Simulation summary

Ta(CH₃O)₂(NH₂)₃ + NH₃ → Ta(CH₃O)(NH₂)₄ + CH₃OH (gas-phase protonolysis); ωB97X-D3(BJ); d(Ta–N) of the new bond in the first product: 2.01 angstrom; MBO(Ta–N) for the new bond in the first product: 1.13; Hirshfeld charge q(Ta) in the first product: 0.76 e; H-O distance (new bond, second product): 0.96 angstrom; Mayer bond order between the newly bonded H and O atoms in the second product: 0.98
the product complex of the gas-phase protolysis Ta(N(CH3)2)5 + HCOOH → Ta(N(CH3)2)4(HCOO) + HN(CH3)2, singlet; ωB97X-D3(BJ); r_Ta–N (bond cleaved in the reaction): 2.44 angstrom; Ta-N MBO (bond broken on reaction): 0.34; r_H–O (bond cleaved in the reaction): 1.87 angstrom; H-O MBO (bond broken on reaction): 0.11; Ta–O distance (bond formed in the reaction): 2.10 angstrom; Mayer bond order of the new Ta–O bond made by the reaction: 0.63
gas-phase protolysis Ta((CH3)3CN)(N(CH3)2)3 + (CH3)2NNH2 → Ta(CH3N(CH3)NH)((CH3)3CN)(N(CH3)2)2 + HN(CH3)2; ωB97X-D3(BJ); d(Ta–N) of the new bond in the first product: 2.00 angstrom; MBO(Ta–N) for the new bond in the first product: 1.17; Hirshfeld charge q(Ta) in the first product: 0.64 e; H-N distance (new bond, second product): 1.01 angstrom; Mayer bond order between the newly bonded H and N atoms in the second product: 0.98
Ta(NH₂)₃I₂ + NH₃ → Ta(NH₂)₄I + HI (gas-phase protonolysis); ωB97X-D3(BJ); d(Ta–N) of the new bond in the first product: 1.96 angstrom; MBO(Ta–N) for the new bond in the first product: 1.31; Hirshfeld charge q(Ta) in the first product: 0.70 e; H-I distance (new bond, second product): 1.61 angstrom; Mayer bond order between the newly bonded H and I atoms in the second product: 0.99